Computed values

Formula; Symmetry; Functional; Remark; Energy of mixing from Sc3In2N5 and Sc3Ga2N5 in the C2/m structure [meV/atom]
ordered Sc0.6In0.2Ga0.2N; Cm; DFT (r2SCAN); doubtful: it includes the strain energy of another functional's geometry; 13.49